With HSE06, we obtain for Cr2KCs3Br9 in P-3m1 a calculated lowest direct bandgap of 0.45 eV.
Calculations on AgCuSr2As2 in P-6m2 with r2SCAN yield a shear elastic modulus of 38.9 GPa, an elastic modulus (E) of 95.6 GPa, a Poisson's coefficient ν of 0.23, a D_calc of 5.79 g/cm3, a B of 56.4 GPa and an A^U of 0.29.
Calculations on the 119Sn Mössbauer spectrum of Sr2AgSn2 in C2/m with r2SCAN yield a mean IS (vs. CaSnO3 or SnO2) of 1.97 mm/s.
Calculations on In2NiSe4 in P1 with r2SCAN+rVV10 yield a mean atomic volume of 26.0 Å³/atom.
Calculations on orthorhombic HfPbO3 in Pbam with r2SCAN yield a conduction-band density-of-states effective mass of 0.38 m₀, an effective density of states at the conduction band edge at 300 K of 6e+18 cm^-3, an E_CB2 − E_CB1 of 0.94 eV, a hole effective mass of 0.85 m₀, a density-of-states mass m_d* for holes of 1.3 m₀ and a valence band effective density of states N_v at 300 K of 3.8e+19 cm^-3.
Calculations on Co2HfSiC in Cmcm with r2SCAN yield a D(E_F) with spin-orbit interaction of 0.32 per eV per atom and an E_coh (SOC) of 6.00 eV/atom.
With r2SCAN, we obtain for GaIrSr4 in C2/c a resistivity–mean free path product along the worst axis of 73.4 ×10⁻¹⁶ Ω m².
Calculations on AlCr2C in R-3m with r2SCAN yield a reflectivity (450 nm) of 44 %, a reflectivity (550 nm) of 50 %, a reflectivity (633 nm) of 60 % and a reflectivity (650 nm) of 61 %.